rev-vdW-DF2 predicts that In$_2$S$_2$Te (space group R3m, #160) has a density of states within about 0.2 eV of the Fermi level of 0.281 states/eV per atom.
WC gives FIRb (space group I4/mmm, #139) an energy of formation of -2.13 eV per atom.
rVV10 gives Hf2ReS3Se3 (space group Cm) (+1% biaxial strain in the (001) plane) a density of states within about 0.2 eV of the Fermi level of 0.238 states/eV per atom, an energy relative to the unstrained cell of 1.282 meV/atom and a mean in-plane stress, positive in tension of 0.920 GPa.
r2SCAN gives Cs$_2$RbS$_2$Se$_2$Ta (space group Cmm2, #35) a volume of 38.0 Å³ per atom.